Computed values

Ti(N(CH3)2)2Cl2 adsorbed on Al-terminated Al3Ti(110) precovered with 8.6 Cl per nm² (1.4 nm² surface supercell) was studied in rev-vdW-DF2 (remark: the surface itself rearranges; may include a further rebuilding of the surface; the layer is metastable), where its longest Ti-N bond length in the adsorbate equals 1.88 Å, its longest C-N bond length in the adsorbate equals 1.46 Å and its longest Ti-Cl bond length in the adsorbate equals 2.26 Å.